Computed values

Within PBE+D3(BJ), monoclinic HfZrCl8 [P2] is found to have a shortest center-to-vertex distance in the Cl coordination polyhedron of 2.320 Å and a first-shell Cl bond distance (max.) of 2.675 Å. monoclinic Ag2H2PCl [Pm] was studied in PBE+D3(BJ), where its shortest center-to-vertex distance in the Cl coordination polyhedron equals 1.405 Å and its first-shell Cl bond distance (max.) equals 1.405 Å.